## RhPt6Zn (#123)
r2SCAN meta-GGA results
principal EFG component V_zz at the Rh site: 4.37 ×10²¹ V/m²
EFG asymmetry parameter η at the Rh site: 0.00
principal EFG component V_zz at the Zn site: -0.51 ×10²¹ V/m²
EFG asymmetry parameter η at the Zn site: 0.00
size of the Zn NMR quadrupolar coupling C_Q: 1.49 MHz
frequency of the uppermost Zn NQR line: 0.448 MHz

## FeMoF5 (#15)
r²SCAN+U results
CBM effective mass: 1.00 m_0

## YMnFeP2 (#119)
r2SCAN meta-GGA results
plasma frequency: 2.08 eV
Fermi-surface rms average of v_F: 2.81 ×10⁵ m/s
bulk resistivity × electron mean free path: 34.1 ×10⁻¹⁶ Ω m²
ħω_p,min: 1.80 eV
largest intraband plasma frequency: 2.55 eV
product of bulk resistivity and mean free path (ρ_0λ) along the optimal axis: 25.3 ×10⁻¹⁶ Ω m²

## Zn2Ga5Al5 (C2/m)
r2SCAN meta-GGA results
absorption cross section per particle volume (C_abs/V) for a small sphere immersed in water, 400 to 700 nm: 3.5 μm²/μm³
absorption cross section per particle volume (C_abs/V) for a small sphere immersed in water, 700 to 1350 nm: 1.3 μm²/μm³

## NbV3W (#12)
r2SCAN meta-GGA results
W magnetic moment: -0.08 Bohr magnetons

## SrIrGa2 (#166)
r2SCAN meta-GGA results
average Bader charge of Sr: 1.41 e
average Bader charge of Ir: -1.62 e
average Bader charge of Ga: 0.11 e

## Pr2Nd2NCl5 (#12)
r²SCAN+rVV10 results
cell volume per atom: 25.0 Å³ per atom

## PdAuSn2 (#164)
r2SCAN meta-GGA results
Sn 5p electron count per atom (filled states): 2.6
occupied Sn 5p band center relative to the Fermi level: -3.32 eV

## C3H6N8O (P21/c)
r²SCAN+rVV10 results
m_h* along b: 3.9 m_0
m_h* (∥ c): 6.1 m_0

## MgNbZnIn (#47)
r2SCAN meta-GGA results
Fermi-level DOS projected onto Nb 4d orbitals (per eV per Nb atom): 0.92
Fermi-level DOS projected onto Zn 3d orbitals (per eV per Zn atom): 0.009
Fermi-level DOS projected onto In 5s orbitals (per eV per In atom): 0.003
Fermi-level DOS projected onto In 5p orbitals (per eV per In atom): 0.16

## BaIrSi3 (#107)
r2SCAN meta-GGA results
Ir–Si nearest-neighbor distance: 2.43 Å
Ba–Si nearest-neighbor distance: 3.25 Å

## Ba2ScSnO6 (#225)
r2SCAN meta-GGA results
principal EFG component V_zz at the Ba site: 0.00 ×10²¹ V/m²
principal EFG component V_zz at the Sc site: 0.00 ×10²¹ V/m²
principal EFG component V_zz at the Sn site: 0.00 ×10²¹ V/m²
principal EFG component V_zz at the O site: 2.95 ×10²¹ V/m²
EFG asymmetry parameter η at the O site: 0.00
size of the O NMR quadrupolar coupling C_Q: 1.82 MHz

## CrAs (chromium arsenide) (#194)
r2SCAN meta-GGA results
principal EFG component V_zz at the Cr site: -0.79 ×10²¹ V/m²
EFG asymmetry parameter η at the Cr site: 0.01
size of the Cr NMR quadrupolar coupling C_Q: 2.86 MHz
frequency of the uppermost Cr NQR line: 1.43 MHz
principal EFG component V_zz at the As site: 3.23 ×10²¹ V/m²
EFG asymmetry parameter η at the As site: 0.00

## Ni2IrPt (#166), 193Ir Mössbauer parameters
r2SCAN meta-GGA results
isomer shift (IS) at the Ir site relative to Ir metal: 0.65 mm/s

## CH3KN2O (#61)
r²SCAN+rVV10 results
single-crystal elastic constant C11: 34.2 GPa
single-crystal elastic constant C12: 17.7 GPa
single-crystal elastic constant C13: 23.5 GPa
single-crystal elastic constant C22: 33.3 GPa
single-crystal elastic constant C23: 18.9 GPa
single-crystal elastic constant C33: 43.0 GPa

## Ca2AgZn3Al4 (#115)
r2SCAN meta-GGA results
absorption cross section per particle volume (C_abs/V) for a small sphere immersed in water, 400 to 700 nm: 17 μm²/μm³
absorption cross section per particle volume (C_abs/V) for a small sphere immersed in water, 700 to 1350 nm: 6.2 μm²/μm³

## Dy2Co3Si5 (#72)
r2SCAN meta-GGA results
Co–Si nearest-neighbor distance: 2.25 Å
Dy–Si nearest-neighbor distance: 2.82 Å

## Cs2RbGe2Cl7 (#12)
r²SCAN+rVV10 shifted to the HSE06 gap results
refractive index along c* at a wavelength of 589 nm: 2.05
refractive index for 589 nm light polarised parallel to the a-axis: 2.09
index of refraction along b at a wavelength of 589 nm: 2.13

## Rh4Ir5 (#139)
r2SCAN meta-GGA results
principal EFG component V_zz at the Rh site: -0.63 ×10²¹ V/m²
EFG asymmetry parameter η at the Rh site: 0.61

## YBiSiO5 (Pbca)
r2SCAN meta-GGA results
Si 3p electron count per atom (filled states): 0.9
VBM-referenced center of mass of the occupied Si 3p partial DOS: -3.83 eV
O 2p electron count per atom (filled states): 5.1
VBM-referenced center of mass of the occupied O 2p partial DOS: -2.22 eV

## MoAlSi (#153)
r2SCAN meta-GGA results
bulk modulus K: 190 GPa

## Sr16Fe16O43 (#2)
r²SCAN+U results
formation energy per atom: -2.31 eV/atom

## MgVNi2 (P4/mmm)
r2SCAN meta-GGA results
size of the V NMR quadrupolar coupling C_Q: 1.72 MHz
frequency of the uppermost V NQR line: 0.369 MHz
principal EFG component V_zz at the Ni site: -4.57 ×10²¹ V/m²
EFG asymmetry parameter η at the Ni site: 0.00
size of the Ni NMR quadrupolar coupling C_Q: 17.9 MHz
frequency of the uppermost Ni NQR line: 8.96 MHz

## RbNa2NiO2 (#139)
r2SCAN meta-GGA results
maximum spin moment within an atomic sphere: 0.81 Bohr magnetons